Simulation summary

a-Si3N4 with 4.3 NH2/nm² and 4.3 NH/nm², reaction N-H* + Ru(EtCp)2 → N-Ru(EtCp)* + EtCpH (Ru(EtCp)2 = bis(ethylcyclopentadienyl)ruthenium) at a full inhibitor layer of 1,2-ethanedithiol (bound by ethanedithiol + NH2* → C2H5S2* + NH3; 3.4 per nm²), 1.16 nm² surface unit cell by r2SCAN+rVV10 (remark: an unconfirmed saddle; one patch of a glass that a learned potential made; the reference layer relaxed to a lower form; the slab has a lower form) -> net Bader charge of the reacting N atom at the TS -2.04 e, net Bader charge of the reacting H atom at the TS 0.02 e, net Bader charge of the reacting Ru atom at the TS 0.85 e, net Bader charge of the reacting C atom at the TS -0.14 e
clean (110) surface of tungsten, reaction [C6H5N]H* + HfCp(OMe)3 → [C6H5N]Hf(C5H5)(OMe)2* + MeOH (HfCp(OMe)3 = (cyclopentadienyl)trimethoxohafnium) at a full inhibitor layer of aniline (bound by aniline → C6H6N* + ½ H2; 2.7 per nm²), 1.48 nm² surface unit cell by r2SCAN+rVV10 -> net Bader charge of the reacting N atom at the TS -1.36 e, net Bader charge of the reacting H atom at the TS 0.58 e, net Bader charge of the reacting Hf atom at the TS 2.52 e, net Bader charge of the reacting O atom at the TS -1.23 e
α-cristobalite SiO2(101) with 4.9 NH2 per nm², reaction Mo(CO)6 → Mo(CO)5* + CO, 1.63 nm² cell by r2SCAN+rVV10 (remark: the slab has a lower form; the surface is metastable, as it has a lower form) -> net Bader charge of the reacting N atom at the TS -1.57 e, net Bader charge of the reacting Mo atom at the TS 1.45 e, net Bader charge of the reacting C atom at the TS 1.11 e
amorphous HfO2 surface bearing 6.7 OH groups per nm², reaction [C7H8N]* + HfCl4 → Cl* + [C7H8N]HfCl3 at a full inhibitor layer of p-toluidine (bound by toluidine + OH* → C7H8N* + H2O; 4.2 per nm²), 1.19 nm² surface unit cell by r2SCAN+rVV10 (remark: an unconfirmed saddle; one patch of a glass that a learned potential made) -> net Bader charge of the reacting N atom at the TS -1.35 e, net Bader charge of the reacting Cl atom at the TS -0.69 e
bare Ru(0001), reaction C8H10N* + H2O → PhNMe2 + OH* at a full inhibitor layer of N,N-dimethylaniline (bound by PhNMe2 → C8H10N* + ½ H2; 1.9 per nm²), 1.57 nm² cell by r2SCAN+rVV10 -> net Bader charge of the reacting N atom at the TS -1.08 e, net Bader charge of the reacting O atom at the TS -1.16 e, net Bader charge of the reacting H atom at the TS 0.43 e
disordered RuO2 layer on Ru(0001), with 3.8 OH per nm² (a model of ruthenium's native oxide), reaction [C6H5N]H* + Ru(EtCp)2 → [C6H5N]Ru(EtCp)* + EtCpH (Ru(EtCp)2 = bis(ethylcyclopentadienyl)ruthenium) at a full inhibitor layer of aniline (bound by aniline + OH* → C6H6N* + H2O; 3.8 per nm²), less one molecule per cell,, 1.57 nm² cell by r2SCAN+rVV10 (remark: one patch of a glass that a learned potential made) -> net Bader charge of the reacting N atom at the TS -1.06 e, net Bader charge of the reacting H atom at the TS 0.27 e, net Bader charge of the reacting Ru atom at the TS 0.98 e, net Bader charge of the reacting C atom at the TS -0.24 e
TiN(111), with a full layer of NH in the places of the next N, reaction Mo(CO)6 → Mo(CO)5* + CO, 0.93 nm² cell by r2SCAN+rVV10 -> net Bader charge of the reacting N atom at the TS -1.45 e, net Bader charge of the reacting H atom at the TS 0.36 e, net Bader charge of the reacting Mo atom at the TS 1.34 e, net Bader charge of the reacting C atom at the TS 1.12 e
bare cubic TaN(100), distorted, reaction Ru(dmbd)(CO)3 → RuC9H10O3* (in which its C bonds to the surface's N; Ru(dmbd)(CO)3 = tricarbonyl(2,3-dimethylbutadiene)ruthenium), 1.54 nm² cell by r2SCAN+rVV10 (remark: a structure isn't fully relaxed; the ideal slab's distortion is peculiar to this cell) -> net Bader charge of the reacting N atom at the TS -1.45 e, net Bader charge of the reacting C atom at the TS 0.37 e
amorphous InGaZnO4 surface bearing 6.9 OH groups per nm², reaction [C6H5N]H* + Ru(EtCp)2 → [C6H5N]Ru(EtCp)* + EtCpH (Ru(EtCp)2 = bis(ethylcyclopentadienyl)ruthenium) at a full inhibitor layer of aniline (bound by aniline + OH* → C6H6N* + H2O; 4.3 per nm²), less one molecule per cell,, 1.16 nm² surface unit cell by r2SCAN+rVV10 (remark: one patch of a glass that a learned potential made; the slab has a lower form) -> net Bader charge of the reacting N atom at the TS -1.21 e, net Bader charge of the reacting H atom at the TS 0.34 e, net Bader charge of the reacting Ru atom at the TS 0.78 e, net Bader charge of the reacting C atom at the TS -0.15 e
adsorbate-free amorphous Al2O3, reaction [C6H6N]* + Ru(tmm)(CO)3 → [C6H6N]Ru(tmm)(CO)2* + CO (Ru(tmm)(CO)3 = tricarbonyl(trimethylenemethane)ruthenium) at a full inhibitor layer of aniline (bound by aniline → C6H6N* + H*; 2.7 per nm²), 1.11 nm² surface unit cell by r2SCAN+rVV10 (remark: an unconfirmed saddle; one patch of a glass that a learned potential made) -> net Bader charge of the reacting N atom at the TS -1.46 e, net Bader charge of the reacting Ru atom at the TS 0.87 e, net Bader charge of the reacting C atom at the TS 1.12 e